Computed values

CdSiO$_3$ (C2/c) by DFT-r2SCAN → electron mass (at 30° from the normal to the ab plane) 0.35 m_e, electron mass (along b) 0.41 m_e, electron mass (at 5° from [10−1]) 0.44 m_e
Cs2RbPuF6 (Fm-3m) by r2SCAN+U → calculated least direct gap 2.15 eV, calculated band gap with spin-orbit coupling 1.65 eV
barium palladium hydride (BaPdH$_4$) (Cmcm) by DFT-r2SCAN → electrons per atom (filled shells, Ba 5p) 6.0, band centre from the Fermi level (filled shells, Ba 5p) -13.20 eV, electrons per atom (filled shells, Pd 4d) 9.2, band centre from the Fermi level (filled shells, Pd 4d) -3.71 eV, electrons per atom (filled shells, H 1s) 1.3, band centre from the Fermi level (filled shells, H 1s) -4.38 eV
LiErW2O8 (P2/c) by DFT-r2SCAN → electrons per atom (filled shells, Er 5d) 1.1, band centre from the valence band top (filled shells, Er 5d) -2.98 eV, electrons per atom (filled shells, W 5d) 3.0, band centre from the valence band top (filled shells, W 5d) -3.90 eV, electrons per atom (filled shells, O 2p) 4.8, band centre from the valence band top (filled shells, O 2p) -2.16 eV